Simulation summary

HSE06 run on zircon-type ZrSiO4, Cu incorporated on the Si sublattice (CuSi) finished: closest copper–oxygen distance, charge state -2 = 1.85 Å, displacement of Cu from the lattice site in charge state -2 = 0.04 Å, closest copper–oxygen distance, charge state -3 = 1.89 Å, displacement of Cu from the lattice site in charge state -3 = 0.05 Å
r2SCAN run on distorted-rutile NbO2 [I4_1/a, no. 88], interstitial Cu (Cu_{i}) (remark: this charge state isn't settled) finished: closest copper–oxygen distance, charge state +3 = 1.97 Å, closest copper–oxygen distance, charge state +1 = 1.95 Å, closest copper–oxygen distance, charge state -1 = 1.96 Å